Simulation summary

Task: estimate the PET-OMAD-S (machine-learned potential) result for BaMgBiF [P4/nmm].
Answer: c44 26.03 GPa, Hill-averaged Poisson ratio 0.229, polycrystalline longitudinal elastic wave velocity v_l 3.321 km s⁻¹, transverse elastic wave velocity in the polycrystal 1.970 km s⁻¹ and Debye temperature derived from elastic moduli 218.5 K

Task: estimate the r²SCAN result for α-Ti [P63/mmc] (uniaxial strain ε = -0.5% along [11-20]).
Answer: cell length c 4.640 Å, D_calc 4.604 g/cc, ⟨d_NN⟩ 2.868 Å, shortest Ti–neighbor distance in the first coordination shell 2.868 Å, distance from Ti to its farthest first-shell neighbor 2.936 Å and average transverse strain 0.150 %
Experiment gives unstrained Ti (P63/mmc) a density of 4.5 g/cm³ (wire). Experiment gives unstrained Ti (hcp (A3), P63/mmc) a = 2.95, c = 4.7 Å.

Q: What does LDA give for ordered Ga0.5Al0.5Te [Pnma] (remark: doubtful: it includes the strain energy of another functional's geometry)?
A: The E_form is -0.2 eV atom⁻¹.

Task: estimate the PBEsol result for Ir7In [Fm-3m].
Answer: lowest zone-center optical phonon frequency (negative if imaginary) 85.53 cm^-1

Task: estimate the PET-MAD-S 1.6 (machine-learned potential) result for Sc2PtGa3 [P3m1].
Answer: compression modulus 92 GPa

Q: What does evGW0@r²SCAN give for half-Heusler TiPtGe?
A: The calculated direct band gap is 2.320 eV.

Q: What does PET-OMat-S (machine-learned potential) give for ordered AlP0.5Sb0.5 [P3m1] (uniaxial strain ε = +3% along [11-20])?
A: The total energy per atom referenced to zero strain is 5.561 meV atom⁻¹ and the tension-positive uniaxial stress is 2.376 GPa.

Task: estimate the r²SCAN result for LaPt2Zn3 [P6/mmm] (lattice parameters set to SrPt2Zn3 values).
Answer: basal-plane resistivity due to electron-phonon scattering at 300 K 30.42 micro-ohm cm, phonon-limited resistivity along the c axis at 300 K 7.087 micro-ohm cm, electron-phonon coupling strength λ 0.388 and mean free path of electrons at 300 K 9.306 nm

Task: estimate the N12 result for KCaIrH6 [F-43m] (remark: without LO-TO splitting).
Answer: highest phonon wavenumber at q = 0 (without LO–TO splitting) 2050 cm^-1

Task: estimate the r²SCAN result for Sr3BiBr3 [Pm-3m] (remark: without LO-TO splitting).
Answer: highest phonon wavenumber at q = 0 (without LO–TO splitting) 152 cm^-1

Q: What does PBEsol give for CsCdBiCl6 [P312]?
A: The E_form is -1.3 eV atom⁻¹.

Task: estimate the LDA result for Bi3S3O2 [I4/mmm] (remark: doubtful: it includes the strain energy of another functional's geometry).
Answer: E_form -0.9 eV atom⁻¹

Q: What does r²SCAN give for ordered BaS0.25Se0.75 [R-3m]?
A: The lowest zone-center optical phonon frequency (negative if imaginary) is 49.17 cm^-1, the mean high-frequency relative permittivity is 4.667, the n_∞ (orientational average) is 2.160 and the birefringence n_∥ − n_⊥ relative to the optic axis is -0.001.

Task: estimate the B1WC result for ZrTiHf2O8 [Immm].
Answer: calculated electronic band gap 4.0 eV

Q: What does HSE06+D3(BJ) give for AlInGa2O6 [Cm]?
A: The E_form is -2.1 eV atom⁻¹.

Task: estimate the PBEsol result for LaNiAl [C2/m].
Answer: transverse elastic wave velocity in the polycrystal 2.410 km s⁻¹ and Debye temperature derived from elastic moduli 294.1 K
Measurements on LaNiAl (phase not stated) find a Debye temperature of 228 K (calorimetric, heat capacity).